Q: What does r2SCAN+rVV10 give for polar orthorhombic (Pca21) HfO2 with Y on 12.5% of the cation sites and compensating vacancies on 3.12% of the O sites (stress-free, one quasi-random Hf28Y4O62 cell)?
A: The effective coordination number of Y is 6.8, the average first-shell bond length of Y is 2.285 Å, the effective coordination number of Hf is 6.5, the average first-shell bond length of Hf is 2.124 Å, the effective coordination number of O is 3.4 and the average first-shell bond length of O is 2.137 Å.